DFT results

a Hf4BN2(31-1) slab [#12] was studied in r2SCAN (remark: on (31−1), N next to Hf, H to B and Hf), where its dissociation barrier of adsorbed NH3 (r2SCAN) equals 0.60 eV, its r2SCAN transition-state energy for NH3 dissociation equals -0.4 eV and its E_FS(NH3 dissociation, adjacent fragments, r²SCAN) equals -2.27 eV. TmAgTe2 [P-421m] was studied in HSE06 (remark: without spin-orbit coupling), where its p-type Fermi surface complexity factor calculated with the HSE06 hybrid functional equals 1.0, its minimum effective mass of holes over all directions at the HSE06 level equals 0.33 m0, its m_h* in the heaviest direction (HSE06) equals 0.43 m0, its smallest HSE06-calculated vertical energy distance from the hole band to the next band near the VB edge equals 0.17 eV, its assured hole complexity factor calculated with the HSE06 hybrid functional equals 1.0 and its assured DOS mass m_d* for holes from HSE06 equals 0.38 m0. Measurements on Sr3Al2O6 (Pa-3) find a band gap of 6.3 eV. tristrontium aluminate (Sr3Al2O6) [#148] was studied in HSE06, where its calculated E_g equals 4.94 eV. Within r2SCAN+rVV10, RbYTe2 [#194] is found to have a K_0 of 32 GPa. TaW2 [#69] was studied in r2SCAN, where its K_0 equals 279 GPa. Within r2SCAN+rVV10, Bi7Se10 [R3] (no spin) is found to have a volume of 29.6 A^3/atom. The (110) surface of BaSr3Ti4O12 [Im-3m] was studied in r2SCAN+rVV10 (remark: about 0.4 eV less on a face of like energy; a learned potential puts a cut that couldn't be used 0.15 J/m² lower), where its semilocal EA equals 4.11 eV and its semilocal IP equals 6.37 eV. BiInO4 [#14] was studied in r2SCAN, where its formation enthalpy equals -1.30 eV per atom. Fe6Ga [R-3m] (species: O2) was studied in r2SCAN, where its negative of the reaction energy for O2 uptake equals 6.24 eV per molecule and its first-step O2 uptake by mass equals 5.9 %. a BiCuW2O8(11-1) slab [#12] was studied in r2SCAN+rVV10, where its surface energy σ equals 0.70 J/m². Within r2SCANh, Rb16Li8TlAl7H48 [C2/m] is found to have a magnetization M of 0.00 μB per atom. Within r2SCAN, Gd4Ni3Bi8 [P-42m] is found to have a theoretical density of 10.63 g/cm3, a signed distance to the hull of all other phases (positive above) of 29 meV atom⁻¹, a cohesive energy of 3.77 eV per atom and a total density of states (TDOS) at E_F of 0.51 per eV per atom.